Simulation summary

[optB88-vdW on rev-vdW-DF2 geometries] unfunctionalized RuO2(110), ordered monolayer of the phosphonic acid C4H11O3P (R-PO(OH)2 → RPO3H* + H*, R = butyl, H* on a surface anion), 5.1 molecules/nm², 2 per cell (remark: this kind of calculation missed its lab check; r2SCAN+rVV10's magnetism here may be an artefact; such changes were mostly too negative; noisy by about 0.05 eV; not every molecule is bonded to the surface; a proton has passed between the heads, so the equation gives their average form; without spin, though the layer may be magnetic): work function shift ΔΦ on coating = -0.55 eV